DFT results

dissociative electron attachment to gas-phase PtBr2 yielding Br⁻ and PtBr
functional: PBE0-D3(BJ)//ωB97X-D3(BJ)
remark: not checked against measurements
thermochemical threshold energy at 0 K: -0.07 eV

the gas-phase dissociative ionization e⁻ + BMeEt → BEt⁺ (rearranged) + CH3 + 2 e⁻
functional: PBE0-D3(BJ)//ωB97X-D3(BJ)
remark: not checked against measurements
thermochemical threshold energy at 0 K: 11.66 eV

H-atom loss on electron ionization of gaseous HfHCl2 (products: HfCl2⁺ + H + 2 e⁻)
functional: CCSD(T)//ωB97X-D3(BJ)
remark: not checked against measurements
thermochemical threshold energy at 0 K: 10.58 eV

gas-phase dissociative ionization e⁻ + Rh(Me-amd)(C2H4) → Rh(C2H4)⁺ + Me-amd + 2 e⁻, Me-amd: N,N'-dimethylacetamidinato
functional: B2GP-PLYP-D3(BJ)//ωB97X-D3(BJ)
remark: not checked against measurements
thermochemical threshold energy at 0 K: 10.56 eV

electron-impact fragmentation of CrI3 gas into a rearranged CrI2⁺ cation and the atomic anion I⁻
functional: CCSD(T)//ωB97X-D3(BJ)
remark: not checked against measurements; some of this molecule's thresholds have a large triples correction
thermochemical threshold energy at 0 K: 7.68 eV

dissociative electron attachment to gas-phase ZrOI2 yielding ZrI2⁻ + O
functional: r2SCAN-D4//ωB97X-D3(BJ)
remark: not checked against measurements; a ground state's spin is unsure
thermochemical threshold energy at 0 K: 6.10 eV

gas-phase ion-pair formation e⁻ + Mo(NtBu)2Cl → Mo(NtBu)Cl⁻ + NtBu⁺ (rearranged) + e⁻
functional: r2SCAN-D4//ωB97X-D3(BJ)
remark: not checked against measurements
thermochemical threshold energy at 0 K: 9.42 eV

fragmentation of a free LaCl molecule into atomic lanthanum and the Cl⁻ anion upon electron capture
functional: B2GP-PLYP-D3(BJ)//ωB97X-D3(BJ)
remark: not checked against measurements; includes a large, rough spin-orbit shift; a ground state's spin is unsure; spin-contaminated; an atom's spin-orbit lowering may be too small
thermochemical threshold energy at 0 K: 1.66 eV

fragmentation of a free IBr molecule into atomic iodine and the Br⁻ anion upon electron capture
functional: r2SCAN-D4//ωB97X-D3(BJ)
remark: not checked against measurements
thermochemical threshold energy at 0 K: -1.54 eV

electron-induced dipolar dissociation of gaseous Sb(CF3)Cl2 into SbCl2⁺ and CF3⁻
functional: r2SCAN-D4//ωB97X-D3(BJ)
remark: not checked against measurements
thermochemical threshold energy at 0 K: 8.93 eV

electron-induced dipolar dissociation of gaseous GaH(OH) into GaH⁺ and OH⁻
functional: r2SCAN-D4//ωB97X-D3(BJ)
remark: not checked against measurements
thermochemical threshold energy at 0 K: 9.82 eV

the gas-phase ion-pair formation e⁻ + GeMe2Cl2 → GeMeCl2⁻ + CH3⁺ + e⁻
functional: PBE0-D3(BJ)//ωB97X-D3(BJ)
remark: not checked against measurements
thermochemical threshold energy at 0 K: 10.50 eV

gas-phase dissociative electron attachment e⁻ + Ir(dmae)2 → Ir(dmae) + dmae⁻, dmae: 2-dimethylaminoethoxo
functional: ωB97M-V//ωB97X-D3(BJ)
remark: not checked against measurements
thermochemical threshold energy at 0 K: 4.08 eV

the gas-phase dissociative electron attachment e⁻ + CClBr3 → CBr3⁻ + Cl
functional: B2GP-PLYP-D3(BJ)//ωB97X-D3(BJ)
remark: not checked against measurements
thermochemical threshold energy at 0 K: 0.58 eV

gas-phase ion-pair formation e⁻ + Se(vinyl)Cl → SeCl⁻ + C2H3⁺ + e⁻
functional: B2GP-PLYP-D3(BJ)//ωB97X-D3(BJ)
remark: not checked against measurements
thermochemical threshold energy at 0 K: 9.23 eV

Br⁻ + SnH⁺ ion-pair channel of gas-phase SnHBr under electron impact
functional: r2SCAN-D4//ωB97X-D3(BJ)
remark: not checked against measurements
thermochemical threshold energy at 0 K: 7.53 eV

reaction Ru(CO)3(N2)(g) + e⁻ → Ru(CO)2(N2)⁻(g) + CO(g)
functional: r2SCAN-D4//ωB97X-D3(BJ)
remark: not checked against measurements
thermochemical threshold energy at 0 K: 0.10 eV

I⁻ + YI2⁺ ion-pair channel of gas-phase YI3 under electron impact
functional: B2GP-PLYP-D3(BJ)//ωB97X-D3(BJ)
remark: not checked against measurements
thermochemical threshold energy at 0 K: 7.37 eV

gas-phase dissociative electron attachment e⁻ + AlMe3(SMe2) → AlMe2(SMe2)⁻ + CH3
functional: B2GP-PLYP-D3(BJ)//ωB97X-D3(BJ)
remark: not checked against measurements; a ground state's spin is unsure
thermochemical threshold energy at 0 K: 3.22 eV

the gas-phase dissociative electron attachment e⁻ + TeOF → TeF + O⁻
functional: r2SCAN-D4//ωB97X-D3(BJ)
remark: not checked against measurements
thermochemical threshold energy at 0 K: 2.66 eV

the gas-phase ion-pair formation e⁻ + IrCl(OH) → IrCl⁺ + OH⁻ + e⁻
functional: ωB97M-V//ωB97X-D3(BJ)
remark: not checked against measurements
thermochemical threshold energy at 0 K: 11.09 eV

gas-phase dissociative ionization e⁻ + HfF4(py) → HfF4⁺ + pyridine + 2 e⁻, py: pyridine
functional: PBE0-D3(BJ)//ωB97X-D3(BJ)
remark: not checked against measurements
thermochemical threshold energy at 0 K: 14.94 eV

gas-phase electron-impact reaction e + C5F10O → CF3CFC(O)CF3⁺ + CF3 + 2e with rearrangement of the cation, parent molecule: perfluoro(3-methyl-2-butanone)
functional: ωB97M-V//ωB97X-D3(BJ)
thermochemical threshold energy at 0 K: 13.49 eV

dissociative (e,2e) reaction of gas-phase AgCl(NH3) leading to neutral Ag(NH3) and the Cl⁺ ion
functional: PBE0-D3(BJ)//ωB97X-D3(BJ)
remark: not checked against measurements
thermochemical threshold energy at 0 K: 17.10 eV

gas-phase dissociative electron attachment e⁻ + nacnac → CH3NCCHC(CH3)NCH3 + CH3⁻, parent molecule: the neutral radical of the N,N'-dimethyl-2,4-pentanediiminato ligand
functional: B2GP-PLYP-D3(BJ)//ωB97X-D3(BJ)
remark: not checked against measurements; spin-contaminated
thermochemical threshold energy at 0 K: 1.50 eV

the gas-phase dissociative ionization e⁻ + GeMeEt → GeEt⁺ + CH3 + 2 e⁻
functional: PBE0-D3(BJ)//ωB97X-D3(BJ)
remark: not checked against measurements
thermochemical threshold energy at 0 K: 9.49 eV

the gas-phase ion-pair formation e⁻ + CF3CH2CHF2 → CF3CH2CHF⁺ + F⁻ + e⁻, parent molecule: 1,1,1,3,3-pentafluoropropane
functional: B2GP-PLYP-D3(BJ)//ωB97X-D3(BJ)
remark: not checked against measurements
thermochemical threshold energy at 0 K: 10.14 eV

gas-phase ion-pair formation e⁻ + MoCl4(NCMe) → MoCl4⁻ + MeCN⁺ + e⁻, NCMe: acetonitrile
functional: B2GP-PLYP-D3(BJ)//ωB97X-D3(BJ)
remark: not checked against measurements
thermochemical threshold energy at 0 K: 10.27 eV

dissociative (e,2e) reaction of gas-phase BF2(NH2) leading to neutral BF(NH2) and the F⁺ ion
functional: CCSD(T)//ωB97X-D3(BJ)
remark: not checked against measurements
thermochemical threshold energy at 0 K: 24.64 eV

gas-phase dissociative electron attachment e⁻ + TeCl(OiPr) → Te(OiPr) + Cl⁻
functional: PBE0-D3(BJ)//ωB97X-D3(BJ)
remark: not checked against measurements
thermochemical threshold energy at 0 K: -0.76 eV

reaction BCl2(OH2)(g) + e⁻ → BCl2(g) + H2O⁺(g) + 2e⁻
functional: r2SCAN-D4//ωB97X-D3(BJ)
remark: not checked against measurements
thermochemical threshold energy at 0 K: 12.71 eV

the gas-phase dissociative electron attachment e⁻ + MgI2 → MgI + I⁻
functional: ωB97M-V//ωB97X-D3(BJ)
remark: not checked against measurements
thermochemical threshold energy at 0 K: 0.44 eV